With r2SCAN+rVV10, we obtain for a freestanding rutile-type TiO2 (P42/mnm) nanosheet with (110) faces and a thickness of 6 cation layers (2×1 cell, bare, doped with 2 Al for Ti and 1 O vacancy per 38 Å² cell, dopants in the outermost cation layer) (remark: not checked against measurements) a mean change on doping in the bond vectors of cation layer 1 (counted from the face near the dopants) of 0.54 Å, a mean change on doping in the bond vectors of cation layer 2 (counted from the face near the dopants) of 0.07 Å, a mean change on doping in the bond vectors of cation layer 3 (counted from the face near the dopants) of 0.03 Å, a mean change on doping in the bond vectors of cation layer 4 (counted from the face near the dopants) of 0.02 Å, a mean change on doping in the bond vectors of cation layer 5 (counted from the face near the dopants) of 0.01 Å and a mean change on doping in the bond vectors of cation layer 6 (counted from the face near the dopants) of 0.00 Å.
With r2SCAN+rVV10, we obtain for a polar o-phase (Pca21) ZrO2 (010) film with 6 layers of metal ions and vacuum on both sides (polar axis c, 2×1 cell, bare, doped with 2 N for O and 1 O vacancy per 54 Å² cell, dopants in the second cation layer) (remark: not checked against measurements; the doped film is only metastable) a mean change on doping in the bond vectors of cation layer 1 (counted from the face near the dopants) of 0.26 Å, a mean change on doping in the bond vectors of cation layer 2 (counted from the face near the dopants) of 0.51 Å, a mean change on doping in the bond vectors of cation layer 3 (counted from the face near the dopants) of 0.40 Å, a mean change on doping in the bond vectors of cation layer 4 (counted from the face near the dopants) of 0.31 Å, a mean change on doping in the bond vectors of cation layer 5 (counted from the face near the dopants) of 0.17 Å and a mean change on doping in the bond vectors of cation layer 6 (counted from the face near the dopants) of 0.05 Å.
With r2SCAN+rVV10, we obtain for a free-standing (010) film of 6 cation layers cut from polar orthorhombic (Pca21) HfO2 (polar axis c, 2×1 cell, bare, doped with 2 Y for Hf and 1 O vacancy per 53 Å² cell, dopants in the second cation layer at the face with the higher vacuum level before doping) (remark: not checked against measurements) a mean change on doping in the bond vectors of cation layer 1 (counted from the face with the higher vacuum level before doping) of 1.03 Å, a mean change on doping in the bond vectors of cation layer 2 (counted from the face with the higher vacuum level before doping) of 0.87 Å, a mean change on doping in the bond vectors of cation layer 3 (counted from the face with the higher vacuum level before doping) of 0.37 Å, a mean change on doping in the bond vectors of cation layer 4 (counted from the face with the higher vacuum level before doping) of 0.12 Å, a mean change on doping in the bond vectors of cation layer 5 (counted from the face with the higher vacuum level before doping) of 0.07 Å and a mean change on doping in the bond vectors of cation layer 6 (counted from the face with the higher vacuum level before doping) of 0.04 Å.
Calculations on a free-standing (001) slab of antipolar orthorhombic (Pbca) ZrO2 with 6 cation layers (indexed on a 10.1 × 5.3 × 5.1 Å cell, bare, doped with 2 Gd for Zr and 1 O vacancy per 53 Å² cell, dopants in the middle layers) with r2SCAN+rVV10 (remark: not checked against measurements; the doped film is only metastable) yield a mean change on doping in the bond vectors of cation layer 1 (counted from the surface, mean of both faces) of 0.23 Å, a mean change on doping in the bond vectors of cation layer 2 (counted from the surface, mean of both faces) of 0.20 Å and a mean change on doping in the bond vectors of cation layer 3 (counted from the surface, mean of both faces) of 0.29 Å.
Calculations on a free-standing (110) film of 6 cation layers cut from rutile (P42/mnm) TiO2 (2×1 cell, bare, doped with 1 Ba for Ti and 1 O vacancy per 38 Å² cell, dopants in the outermost cation layer) with r2SCAN+rVV10 (remark: not checked against measurements) yield a mean change on doping in the bond vectors of cation layer 1 (counted from the face near the dopants) of 1.16 Å, a mean change on doping in the bond vectors of cation layer 2 (counted from the face near the dopants) of 0.16 Å, a mean change on doping in the bond vectors of cation layer 3 (counted from the face near the dopants) of 0.07 Å, a mean change on doping in the bond vectors of cation layer 4 (counted from the face near the dopants) of 0.03 Å, a mean change on doping in the bond vectors of cation layer 5 (counted from the face near the dopants) of 0.01 Å and a mean change on doping in the bond vectors of cation layer 6 (counted from the face near the dopants) of 0.01 Å.
With r2SCAN+rVV10, we obtain for a polar o-phase (Pca21) Hf0.5Zr0.5O2 (001) film with 6 layers of metal ions and vacuum on both sides (polar axis c, Hf and Zr in alternate planes, 1×2 cell, with 2 × (OH⁻ added on the positive face and H⁺ added on the negative face), doped with 2 Gd for Hf and 1 O vacancy per 53 Å² cell, dopants in the outermost cation layer at the polarization's positive face) (remark: not checked against measurements; includes a lasting rearrangement of the host) a mean change on doping in the bond vectors of cation layer 1 (counted from the polarization's positive face) of 0.53 Å, a mean change on doping in the bond vectors of cation layer 2 (counted from the polarization's positive face) of 0.22 Å, a mean change on doping in the bond vectors of cation layer 3 (counted from the polarization's positive face) of 0.06 Å, a mean change on doping in the bond vectors of cation layer 4 (counted from the polarization's positive face) of 0.02 Å, a mean change on doping in the bond vectors of cation layer 5 (counted from the polarization's positive face) of 0.01 Å and a mean change on doping in the bond vectors of cation layer 6 (counted from the polarization's positive face) of 0.00 Å.